Computed values

We ran r2SCAN+D4 on YHS (P-6m2, No. 187) and found that its theoretical band-gap energy is 2.2 eV.
We ran HSE06 with spin-orbit coupling on stannite Cu2CdSiTe4 and found that its offset of the lowest direct bandgap above the fundamental bandgap (HSE06 hybrid functional with spin–orbit interaction) is 0.03 eV and its HSE06 energy gap without minus with spin-orbit interaction is 0.22 eV.